First-principles data

formula, symmetry, method, remark, energy of mixing from MgCdSSe and MgCdSTe in the Pmc21 structure [meV/atom]
Mg2Cd2S2TeSe, Pm, hybrid DFT (HSE06), doubtful: it includes the strain energy of another functional's geometry, 8.550